Task: estimate the WC result for HfTiPt3Ni3 [Fmmm] (remark: doubtful: the average over energy may be far from the value at the Fermi level itself, and can even change the other way).
Answer: D(E) averaged from about 0.4 eV below to about 0.4 eV above E$_{F}$ 0.514 states/eV per atom